Computed values

With RPBE, we obtain for Sc2CrFeO6 [R3, No. 146] a calculated band-gap energy of 0.60 eV.